HfGe2Si3N8 in C2, -3% biaxial strain in the (001) plane, other dimensions held / PBEsol / electron band mass: 0.51 m₀